Calculated properties

We ran HSE06 on Au1 Ba2 Mg1 (110) [No. 123] (film thickness 5.7 Å) (remark: doubtful: it includes the strain energy of another functional's geometry) and found that its surface energy is 0.35 J/m². When the neutral point defect Te_Se (site 2 of 2) in Cd5 S2 Se2 Te1 [No. 1] (30-atom supercell, elemental reference states) is calculated with r2SCAN, the defect formation energy is 0.52 eV. We ran r2SCAN on Mg5 Se4 Te1 (100) [No. 119] (film thickness 4.3 Å) and found that its surface energy is 0.42 J/m². When the (110) surface of FeIrCo4 [Pmmm] (4.1 Å film) is calculated with PBEsol (remark: not the ground state), the surface energy is 2.43 J/m². We ran PBEsol+SOC on orthorhombic copper germanate and found that its net moment is 0.20 μB per atom. When the point defect Sb_Ti in Ag2 Li2 S4 Ti1 [No. 121] (substituted fraction x = 1/4) is calculated with RS-DDH, the calculated gap between filled and empty levels is 1.283 eV, the net spin moment of the cell is 1 μB and the largest spin moment on one atom is 0.151 μB. When Co1 F4 Mg1 [No. 65] (biaxially strained by +1% in the (001) plane (tetragonal {001})) is calculated with GW (G₀W₀@HSE06) (remark: doubtful), the calculated widest gap near the Fermi level is 7.385 eV. We ran SCAN+rVV10 on F6 Sn1 Sr1 (001) [No. 225] (film thickness 17.5 Å) and found that its calculated smallest direct gap is 5.897 eV. We ran r2SCAN+rVV10 on the neutral point defect Ni_Cu (next to 8 Al, 3 Cu and 3 Ni) in Al6 Co1 Cu3 Ni2 [No. 65] (24 atoms/cell) and found that its density of states within about 0.4 eV of the Fermi level is 0.299 states/eV per atom, its spin polarisation near the Fermi level is -9.10 %, its net spin moment of the cell is 1.919 μB and its largest spin moment on one atom is 1.020 μB. We ran r2SCAN on a (100) film of CoZnSn (about 10 Å thick (on the ordered crystal's own axes)) and found that its density of states within about 0.2 eV of the Fermi level is 0.602 states/eV per atom. We ran r2SCAN on Ni4 Sb2 Y1 [No. 136] and found that its density of states within about 0.4 eV of the Fermi level is 0.757 states/eV per atom. When Ba6 N6 O1 Os2 [No. 148] is calculated with HSE06 (remark: doubtful: the cells may be in different spin or electronic states, so their differences needn't come from the stated change), the net moment is 0.13 μB per atom. When Sb substituting for Pt in L12 MnPt3 [Pm-3m] (1 in 24) is calculated with HSE06 (remark: doubtful), the net spin moment of the cell is 40.11 μB. When the neutral point defect Hᵢ in Ir1 Pt3 [No. 221] (32 atoms/cell) is calculated with r2SCAN, the largest shift of a host atom is 0.066 Å. When Ag3 Cr1 Se4 [No. 215] is calculated with PBEsol+DMFT, the largest lasting moment of a d shell in the paramagnet is 1.630 μB and the largest instantaneous moment of a d shell is 2.450 μB. We ran HSE12s on a 2D sheet of Be1 Cl6 Sb1 Tl1 [No. 143] (1 ML) and found that its mean electron mass is 4.60 electron masses. When the neutral point defect V_Ta (site 1 of 5) in C8 Hf1 Ta7 [No. 10] (32-atom supercell, elemental reference states) is calculated with r2SCAN+SOC, the defect formation energy is 4.09 eV. When Ca4 N2 Pd1 [No. 63] is calculated with MS-B86bl (remark: doubtful: it includes the strain energy of another functional's geometry), the energy of formation is -0.55 eV per atom. When Al1 Ga3 P3 Sb1 [No. 160] is calculated with PBEsol, the bulk modulus is 72 GPa. When vanadium replacing zirconium in Hf2 S3 Se3 Zr1 [No. 146] (substituted fraction x = 1/4) is calculated with r2SCAN+rVV10, the net spin moment of the cell is 1 μB and the largest spin moment on one atom is 1.161 μB. When the (110) surface of MgScPtAu [F-43m] (9.2 Å film) is calculated with HSE06, the calculated band gap is 0.00 eV. We ran r2SCAN on Co1 Ge1 Ni1 [No. 26] and found that its lattice constant a is 3.772 Å, its lattice constant b is 7.175 Å, its lattice constant c is 5.021 Å, its density is 9.299 g/cm³, its mean distance to the nearest neighbour is 2.348 Å and its shortest distance between two atoms is 2.314 Å. We ran PBEsol on the neutral point defect Hᵢ in Al1 As6 In6 Sb1 [No. 160] (42-atom supercell, elemental reference states) (remark: doubtful: it relaxed to a cell whose proportions differ from the given one's by over 8%) and found that its defect formation energy is 0.84 eV. We ran r2SCAN on Ba2 Ge4 Pb1 Rh2 Sn1 [No. 38] and found that its density of states within about 0.4 eV of the Fermi level is 0.409 states/eV per atom, its shear modulus (Hill average) is 35.93 GPa, its Young's modulus (Hill average) is 93.37 GPa, its energy of mixing from BaSnRhGe2 and BaPbRhGe2 in the I4mm structure is -0.917 meV/atom, its Poisson's ratio (Hill average) is 0.299 and its longitudinal speed of sound in a polycrystal is 4.013 km/s.